First-principles data

Formula & System & Theory & Remark & Drop in κ_lat at room temperature [%] & 300 K thermal resistivity rise due to defects [m K/kW] \\
\hline
zincblende carborundum & Sr on the C site, charge state +4, free-carrier scattering neglected, defect concentration 1 × 10²⁰ cm⁻³ & HSE06 (partly with r2SCAN force constants) + T-matrix and Boltzmann transport & the same calculation in r2SCAN missed its lab check on dopants that give free carriers; the defect's scattering is probably a little low; from a small supercell, whose images affect the defect strongly; rough, as an atom is too loosely held to be harmonic & 70 & 4.3 \\